compound; symmetry; system; functional; remark; result; observed
PbVO2H; P4/mmm; -; r2SCAN; not the ground state; lowest optical phonon at the zone centre (negative if imaginary) -125.1 cm⁻¹; -
K2Li4BiSb; Pmm2; [001] axis strained uniaxially by -1.5%; r2SCAN; -; lowest optical phonon at the zone centre (negative if imaginary) 63.96 cm⁻¹; -
rutile stannic oxide; P42/mnm; -; HISS; -; calculated smallest direct gap 4.018 eV; band gap 3.5 eV (rutile)
InGa2Al2As5; I-4m2; -1.5% uniaxial strain along [110]; HSE06; -; "calculated smallest direct gap 1.408 eV; energy relative to the unstrained cell 1.272 meV/atom; uniaxial stress, positive in tension -1.114 GPa"; -
CaIr2SiGe; I4mm; +2% biaxial (100) strain at constant perpendicular cell length; WC; -; density of states within about 0.2 eV of the Fermi level 0.275 states/eV per atom; -
Hf4SiC2S; P-6m2; -; PET-OMat-S (machine-learned potential); -; "shear modulus (Hill average) 104.4 GPa; Young's modulus (Hill average) 258.2 GPa; elastic constant C11 279.5 GPa; elastic constant C12 93.25 GPa; elastic constant C13 105.9 GPa; elastic constant C33 305.3 GPa"; -
SrPdH4; Immm; -; PBEsol; without LO-TO splitting; highest zone-center phonon frequency 1922 cm⁻¹; -
lead metaniobate; C2/m; -; PBEsol; -; bulk modulus 96 GPa; -
CaAs2O6; C2/m; -; optPBE-vdW; -; lowest optical phonon at the zone centre (negative if imaginary) -156.2 cm⁻¹; -
Cr4Ga; I4/m; -; r2SCAN; -; density of states within about 0.2 eV of the Fermi level 0.669 states/eV per atom; -
Mg2AsPS6; R3; -; rVV10; -; formation energy -0.78 eV per atom; -
HfZr2S4Se2; P-3m1; -; r2SCAN; doubtful: it includes the strain energy of another functional's geometry; formation energy -1.73 eV per atom; -